Computed values

According to DFT (LDA), rutile TiO2 with 1 La for Ti and 1 P for Ti in 16 formula units (lowest arrangement found, stress-free, space group P1, the ideal rutile cell's axes a ≤ b) (remark: not checked against measurements; the rutile cell is partly reconstructed; the rutile cell can't hold a distortion that may lower it; the cell is polar, so this may be a frozen ferroelectric's response; undoped rutile TiO2 comes out much too soft; includes local shifts around the defects) has a polarization estimated from nominal ionic charges of 32.1 μC cm⁻². At the DFT-PBEsol level, rutile-structured TiO₂ with Ti-site co-substitution of 1 Sc and 1 P per 16-f.u. supercell (energetically most favorable arrangement found, stress-free monoclinic cell (Cm), referred to ideal rutile axes with a ≤ b) (remark: not checked against measurements; functionals disagree on whether it's polar; the cell is polar, so this may be a frozen ferroelectric's response; undoped rutile TiO2 comes out much too soft; includes local shifts around the defects) shows a polarization estimated from nominal ionic charges of 6.9 μC cm⁻². According to DFT-PBEsol, RP-phase Sr₅Ti₄O₁₃ with 1 Hf_Ti per 2 f.u. (relaxed to zero stress, space group P1, axes of the undistorted Ruddlesden-Popper cell, a ≤ b) (remark: not checked against measurements; functionals disagree on whether it's polar; the cell is polar, so this may be a frozen ferroelectric's response; includes local shifts around the defects) has a polarization estimated from nominal ionic charges of 2.5 μC cm⁻². According to DFT (LDA), perovskite SrZrO₃ with 1 Bi and 1 Li both substituting for Sr per 8 formula units (min-energy config. found, stress = 0, SG Pm, axes apc ≤ bpc ≤ cpc) (remark: not checked against measurements; the cell is polar, so this may be a frozen ferroelectric's response; includes local shifts around the defects) has a polarization estimated from nominal ionic charges of 12.0 μC cm⁻². At the r2SCAN+rVV10 level, perovskite SrTiO₃ with 4 Sr replaced by Ba in a supercell of 8 formula units (one quasi-random cell, (111) film at -2% biaxial strain, space group Cc, pseudocubic axes a ≤ b ≤ c) (remark: not checked against measurements; functionals disagree on whether it's polar; for one orientation of the dopants; the cell is polar, so this may be a frozen ferroelectric's response; omits the quantum motion that keeps real SrTiO3 non-polar; includes local shifts around the defects) shows a polarization estimated from nominal ionic charges of 12.7 μC cm⁻².